First-principles data

crystal	space group	system	functional	density of states within about 0.4 eV of the Fermi energy [states/eV per atom]
1T-tantalum(IV) sulfide	P-3m1	lanthanum-on-tantalum substitution, 1/9 substitution	LDA	0.436
ScCu2Al3	P6/mmm	-	r2SCAN	0.279